r2SCAN+rVV10 gives orthorhombic Rb2PdI3F in Amm2, #38 an average QTAIM atomic volume of Rb of 27.6 Å^3, an average QTAIM atomic volume of Pd of 24.1 Å^3, an average QTAIM atomic volume of I of 47.1 Å^3 and an average QTAIM atomic volume of F of 16.8 Å^3.